r²SCAN molecular dynamics gives the recoil ejection of AlF(OH) from the surface of reconstructed amorphous Al2O3 with OH, plus 0.9 HF per nm² (T = 0 K, supercell area 1.11 nm², one trajectory following a 16.22 eV outward normal recoil of the whole AlF(OH) species, with its Al atom 2.05 Å deeper than the topmost atom and 2 Al–O bonds to the surface) (remark: a learned potential made the glass) a rise of the AlF(OH) (at 68.78 fs) of 3.51 Å, a rise of the AlF(OH) (at 85.72 fs) of 4.03 Å and a rise of the AlF(OH) (at 103.72 fs) of 4.51 Å.